| Formula | Symmetry | Functional | Remark | Excess enthalpy over a mechanical mixture of I4/m Ta4CrC4 and I4/m Ta4VC4 [meV atom⁻¹] |
|---|---|---|---|---|
| Ta8VCrC8 | P4/m | DFT (r2SCAN) | doubtful: the cells may be in different spin or electronic states, so their differences needn't come from the stated change | -24.87 |